Computed values

ThPdSn in P63mc; DFT (r2SCAN); mass density: 10.33 g/cm³; energy above the convex hull of competing phases: 51 meV per atom; cohesive energy of the solid: 5.34 eV/atom; DOS(E_F): 0.11 per eV per atom
Rb3GdF6 in P21/c, No. 14; DFT (r2SCAN) (remark: the magnetic order is undecided); net spin moment: 0.70 Bohr magnetons per atom
Sc2Mo4Al3B6 in R-3m, No. 166; DFT (PBE); calculated band gap: 0.00 eV
Cs2Mg4GeSb2 in I4/mmm, No. 139; DFT (r2SCAN); ΔH_f: -0.59 eV/atom
Eu2RuH6 in Fm-3m, No. 225; hybrid DFT (HSE06); electronic band gap at the HSE06 level: 1.84 eV
Ba3AlSe4F in I4/mcm, No. 140; DFT (PBE); ΔH_f: -2.00 eV/atom
LiOH in P4/nmm, No. 129; r²SCAN+rVV10; net spin moment: 0.00 Bohr magnetons per atom
Li2NdTl in Fm-3m, No. 225; DFT (r2SCAN) (remark: 4f moments left out); net spin moment: 0.00 Bohr magnetons per atom